Simulation summary

Compound	Symmetry	Method	Result
Ca₃PuTe₄	P4/mmm	r2SCAN+rVV10	mean Bader basin volume (Ca) 14.7 Å³; mean Bader basin volume (Pu) 24.5 Å³; mean Bader basin volume (Te) 46.7 Å³
HfCo3Al2	P4/mmm	r²SCAN	volume 13.0 Å³/atom